compound, space group, case, method, result
parkerite-type Rh₃Bi₂Se₂, -, -, BLYP, density of states within about 0.4 eV of the Fermi level 0.503 states/eV per atom
YCrO4F, C2/m, "N substituting for O (site 1 of 3), 1 in 16", r²SCAN, computed widest gap near the Fermi level 1.160 eV; computed gap between filled and empty levels 1.160 eV